{"compound": "Ag2RuBr6", "space_group": "R-3", "method": "PBEsol+SOC", "highest spin magnetic moment among all atomic sites [μB]": 0.985, "magnitude of the largest atomic orbital magnetic moment [μB]": 0.160}
{"compound": "Sc2PdSb3", "space_group": "P-4m2", "system": "+0.75% isotropic strain within the (001) plane", "method": "HSEsol", "density of states within about 0.2 eV of the Fermi energy [states/eV per atom]": 0.439}